Computed values

hydroxylated wurtzite ZnO(10$\bar{1}$0) with 3.0 terminal OH, 3.0 bridging OH and 3.0 H$_{2}$O per nm², B atom (in BCl2; bonded to 2 Cl, and to 2 O of the surface) of the adsorbed product of the step O-H* + BCl3 → O-BCl2* + HCl, coverage 0.75 per nm²
functional: PBEsol ΔSCF on r2SCAN+rVV10 geometries
remark: its lab check passed, but had no case like this; the product may have lower forms
BE(B 1s) relative to E$_{vac}$ of the surface prior to adsorption (single-line experimental calibration): 197.57 eV

Mg atom at the [1$\bar{1}$00]-axis symmetric tilt grain boundary on the (11$\bar{2}$3) plane of hcp Ru, substituting on the most compressed Ru site, one solute atom per 0.83 nm²
functional: r2SCAN meta-GGA
remark: this method missed its lab check
solute segregation energy, referenced to a substitutional site in bulk Ru (negative values favour segregation): -0.23 eV

hydroxylated monoclinic HfO2(-111), with 2.3 terminal OH, 2.3 bridging OH and 2.3 H2O per nm², one impact of a neutral 50 eV Ar atom, incident along the normal, aimed at a point 0.1 Å from the highest Hf atom, on a line that passes 1.78 Å from O 1.0 Å below the top and 0.10 Å from Hf 2.1 Å below the top, slab at 0 K, depths below the host's highest atom, negative above it
functional: r2SCAN molecular dynamics
remark: the pseudopotentials make the closest collision's repulsion too high; the total energy wasn't well conserved; one trajectory, not a mean
total kinetic energy of the slab atoms after 0.8 fs: 0.00 eV
total kinetic energy of the slab atoms after 5 fs: 0.00 eV
total kinetic energy of the slab atoms after 9.2 fs: 0.00 eV
total kinetic energy of the slab atoms after 13.4 fs: 0.04 eV
total kinetic energy of the slab atoms after 17.6 fs: 0.42 eV
total kinetic energy of the slab atoms after 23.1 fs: 8.81 eV

AlN (P63mc), Cr on Al's site at the threading mixed (a+c) dislocation, Burgers vector 1/3⟨11-23⟩, line along [0001], glide plane (1-100), lowest core structure found, one defect per 10.0 Å of line
functional: r2SCAN meta-GGA
remark: not checked against measurements
charge transition level ε(+1/0) at the dislocation core, relative to the bulk VBM: 1.49 eV
charge transition level ε(0/-1) at the dislocation core, relative to the bulk VBM: 2.91 eV
ε(+2/+1) − E$_{VBM}$ in the bulk: 0.00 eV
ε(+1/0) − E$_{VBM}$ in the bulk: 2.23 eV
ε(0/-1) − E$_{VBM}$ in the bulk: 3.27 eV
ε(-1/-2) − E$_{VBM}$ in the bulk: 4.48 eV

dissociation of adsorbed CH$_{2}$CH into adsorbed CH$_{2}$ and CH on Al/Cu-terminated η2-CuAl(001) (axis setting b < c < a)
functional: optB88-vdW//rev-vdW-DF2
remark: the same calculation in rev-vdW-DF2 missed its lab check
energy barrier for the surface reaction from the adsorbed initial state: 1.80 eV

ZrN (Fm-3m), Ge migration by the vacancy mechanism, on N's site, paired with a vacancy of N
functional: RPBE on r2SCAN geometries
remark: the same calculation in r2SCAN missed its lab check
Q at fixed vacancy concentration: 3.06 eV

single Bi adatom at an A step (with a square microfacet) of Cu(111)
functional: transition-state theory on r2SCAN+rVV10
remark: this method missed its lab check on barriers; only a scale, as the barrier is under 3 kT
terrace hopping rate per path at 25 °C: 1.8e+11 s⁻¹
terrace hopping rate per path at 100 °C: 2.6e+11 s⁻¹
terrace hopping rate per path at 250 °C: 3.9e+11 s⁻¹
terrace hopping rate per path at 400 °C: 4.9e+11 s⁻¹

Be-doped 4H-SiC (P6₃mc, 1.56% of C sites substituted, 7.6×10²⁰ cm⁻³), periodic array of neutral dopants, site beside 4 Si (quasi-cubic), at the undoped r2SCAN lattice, site symmetry 3m, no spin-orbit coupling
functional: HSE06 on r2SCAN geometries
remark: not checked against measurements; another form is close in energy, and other methods may prefer it; the valence band edge is ill-defined
computed mean energy of the second-lowest minority-spin in-gap impurity band relative to the VBM: 1.97 eV
computed E$_{bottom}$ of the second-lowest minority-spin in-gap impurity band measured from the VBM: 1.73 eV
computed E$_{top}$ − E$_{VBM}$ of the second-lowest minority-spin impurity band in the gap: 2.18 eV
occupation of the second-lowest minority-spin in-gap impurity band: 0.0 %
Be share of the second-lowest minority-spin impurity band in the gap: 26 %
projected weight on the beryllium dopant's neighbours of the second-lowest minority-spin impurity band in the band gap: 33 %